{"formula": "non-crystalline SiCN hydrogenated to 39 at.% H (cell formula Si36N22C28H54)", "case": "reaction Si-H + H2S → Si-SH + H2 of one molecule with one Si-H bond, at one 1.5 Å bond picked as typical, with the attacked Si bonded to 1 H, 1 N and 2 C, and the leaving H to 1 Si", "xc": "r²SCAN+rVV10", "remark": "this method missed its lab check on reaction energies; the glass is a bond-switching model", "Gibbs free energy of reaction at 25 °C with the byproduct released to the gas phase and each gas at 1 bar [eV]": -0.55, "Gibbs free energy of reaction at 400 °C with the byproduct released to the gas phase and each gas at 1 bar [eV]": -0.41, "Gibbs free energy of reaction at 900 °C with the byproduct released to the gas phase and each gas at 1 bar [eV]": -0.29}
{"formula": "amorphous H12Si108 (a-Si:H, 10 at.% H)", "case": "reaction Si-Si + H2O → Si-OH + H-Si of one molecule with one Si-Si bond, at one 2.35 Å bond picked as typical, with the attacked Si bonded to 4 Si, and the leaving Si to 4 Si at angles of 98°, 100° and 102° to the bond", "xc": "r²SCAN+rVV10", "remark": "this method missed its lab check on reaction energies; a learned potential made the glass; some cells of the glass have a lower form", "Gibbs free energy of reaction at 25 °C with each gas at 1 bar [eV]": 1.03, "Gibbs free energy of reaction at 400 °C with each gas at 1 bar [eV]": 1.61, "Gibbs free energy of reaction at 900 °C with each gas at 1 bar [eV]": 2.33}